initially bare Rh(111), after adsorbing 16.1 F per nm², 0.75 nm² cell by r2SCAN+rVV10 (remark: a rebuilt layer, which a real surface needn't reach; from a provisional projection; r2SCAN+rVV10's magnetism here may be an artefact) => avg. ICOHP(Rh–Rh) of intact backbonds before modification (lifted surface Rh bound to 4 added F) -1.31 eV, average ICOHP of the intact back bonds to Rh after modification, for a lifted surface Rh atom bonded to 4 added F -0.94 eV